crystal  symmetry  case  method  result
RbAu  Pm-3m  +1.5% biaxial strain parallel to (001)  PET-OMat-S (machine-learned potential)  strain energy E<sub>s</sub> 1.226 meV atom⁻¹; average in-plane stress (σ<sub>xx</sub> + σ<sub>yy</sub>)/2 (tensile > 0) 0.355 GPa
LiAuH<sub>2</sub>O<sub>2</sub>  Pm  -  DFT (PBEsol)  average nearest-neighbor distance at the 8-coordinate Li site 2.333 Å
IrPt<sub>2</sub>PdSi<sub>4</sub>  Pm  -1.5% uniaxial deformation along [001]  DFT (PBE)  longest Ir–X distance (X = first-shell neighbor) 2.934 Å; average transverse strain 0.512 %
BiSb<sub>5</sub>Te<sub>9</sub>  -  nanosheet, ε<sub>xx</sub> = +2%, other strain components zero, x ∥ shortest lattice vector  DFT (PBE)  mean nearest-neighbour distance 3.056 Å; thickness between the outermost atoms 7.417 Å; d<sub>min</sub>(Te–first shell) 2.996 Å; longest Te–X distance (X = first-shell neighbor) 3.263 Å